{"formula": "short-circuited Ni(001)/Hf0.5Zr0.5O2(001)/Ni(001) capacitor with the film in the ferroelectric Pca2_1 phase", "case": "4 cation planes thick, ordered alloy, fcc Ni strained to fit the film, abrupt single-domain model, polarization counted from cubic fluorite, at the interface that the polarization points away from", "xc": "r2SCAN+rVV10", "remark": "not checked against measurements", "areal number density of film Zr to electrode Ni contacts [per nm²]": 11.4, "minimum distance between Zr in the film and Ni in the electrode [Å]": 2.89, "mean separation of film Zr and electrode Ni atoms in contact across the interface [Å]": 3.24}